Computed values

formula & symmetry & theory & bulk modulus B [GPa] \\
\hline
monoclinic SnHfS$_2$Se$_2$ & C2/m, no. 12 & rVV10 & 35 \\